{"compound": "HfMn₃Ta₂", "space_group": "P4/mmm", "system": "(110)-oriented surface, 4.3 Å thick", "method": "r²SCAN", "mean distance to the nearest neighbour [Å]": 2.551, "distance between the film's outermost nuclei [Å]": 2.413, "shortest distance between two atoms [Å]": 2.510}
{"compound": "GeNiRu₂Si₂", "space_group": "P4/mmm", "system": "(110)-oriented surface, 4.2 Å thick", "method": "r²SCAN", "mean distance to the nearest neighbour [Å]": 2.429, "distance between the film's outermost nuclei [Å]": 2.313, "shortest distance between two atoms [Å]": 2.383}
{"compound": "CaCu₄Zn₄", "space_group": "I4/m", "system": "(101)-oriented surface, 7.6 Å thick", "method": "r²SCAN", "mean distance to the nearest neighbour [Å]": 2.484, "distance between the film's outermost nuclei [Å]": 5.970, "shortest distance between two atoms [Å]": 2.381}
{"compound": "Mg2Pb3S4Se", "space_group": "R-3m", "system": "(11-20) surface, 6.0 Å film", "method": "HSE06", "mean distance to the nearest neighbour [Å]": 2.591, "distance between the film's outermost nuclei [Å]": 4.851, "shortest distance between two atoms [Å]": 2.384}
{"compound": "CaIrO₃", "space_group": "R3̄", "system": "(0001)-oriented surface, 14.5 Å thick", "method": "r²SCAN", "mean distance to the nearest neighbour [Å]": 2.058, "distance between the film's outermost nuclei [Å]": 12.23, "shortest distance between two atoms [Å]": 1.967}
{"compound": "GaHf₂Zn₂", "space_group": "P4/mbm", "system": "(100)-oriented surface, 6.4 Å thick", "method": "r²SCAN", "mean distance to the nearest neighbour [Å]": 2.601, "distance between the film's outermost nuclei [Å]": 5.320, "shortest distance between two atoms [Å]": 2.485}
{"compound": "Ba2In2Bi2P", "space_group": "C2/m", "system": "(010) surface, 4.3 Å film", "method": "r²SCAN", "mean distance to the nearest neighbour [Å]": 2.790, "distance between the film's outermost nuclei [Å]": 2.366, "shortest distance between two atoms [Å]": 2.534}
{"compound": "N₃YZr₂", "space_group": "P3̄m1", "system": "(101̄0)-oriented surface, 14.2 Å thick", "method": "r²SCAN", "mean distance to the nearest neighbour [Å]": 2.203, "distance between the film's outermost nuclei [Å]": 12.87, "shortest distance between two atoms [Å]": 1.966}
{"compound": "BiZr", "space_group": "P4/nmm", "system": "(001)-oriented surface, 12.5 Å thick", "method": "r²SCAN", "mean distance to the nearest neighbour [Å]": 3.026, "distance between the film's outermost nuclei [Å]": 10.56, "shortest distance between two atoms [Å]": 3.022}
{"compound": "BaC₂", "space_group": "C2/c", "system": "(010)-oriented surface, 7.1 Å thick", "method": "HSE06", "mean distance to the nearest neighbour [Å]": 1.768, "distance between the film's outermost nuclei [Å]": 5.038, "shortest distance between two atoms [Å]": 1.250}
{"compound": "Ru2GeSn", "space_group": "P4/mmm", "system": "(110) surface, 4.4 Å film", "method": "r²SCAN", "mean distance to the nearest neighbour [Å]": 2.597, "distance between the film's outermost nuclei [Å]": 2.472, "shortest distance between two atoms [Å]": 2.538}
{"compound": "BPt", "system": "(100) surface slab, ~8 Å thick, outermost Pt replaced by Ni", "method": "PBEsol", "mean distance to the nearest neighbour [Å]": 1.857, "height between the outermost atoms [Å]": 5.213, "distance from a replaced site to the nearest atom of the rest of the film [Å]": 1.955}
{"compound": "NiFe", "system": "(110) film, about 9 Å thick ({100} on the underlying cubic axes), with Co for the outermost Fe", "method": "PBEsol", "mean distance to the nearest neighbour [Å]": 2.411, "height between the outermost atoms [Å]": 6.812, "distance from a replaced site to the nearest atom of the rest of the film [Å]": 2.385}
{"compound": "RuTaTi₄", "space_group": "C2/m", "system": "(010)-oriented surface, 4.5 Å thick", "method": "r²SCAN", "mean distance to the nearest neighbour [Å]": 2.490, "distance between the film's outermost nuclei [Å]": 2.307, "shortest distance between two atoms [Å]": 2.393}
{"compound": "Fe₂La₂O₃S₂", "space_group": "I4/mmm", "system": "(100)-oriented surface, 7.9 Å thick", "method": "PBEsol", "mean distance to the nearest neighbour [Å]": 2.171, "distance between the film's outermost nuclei [Å]": 5.995, "shortest distance between two atoms [Å]": 1.831}
{"compound": "AlLiMoOs", "space_group": "F4̄3m", "system": "(110)-oriented surface, 10.6 Å thick", "method": "r²SCAN", "mean distance to the nearest neighbour [Å]": 2.555, "distance between the film's outermost nuclei [Å]": 10.52, "shortest distance between two atoms [Å]": 2.473}